First-principles data

* Pt2S2Se4Sn, 2D form: LAK E_vac − E_VBM 6.4 eV
* CNb2P MAX phase, Ta incorporated on the Nb sublattice, 1 in 16: rev-vdW-DF2 density of states N(E) averaged over approximately E_F ± 0.4 eV 0.341 states/eV per atom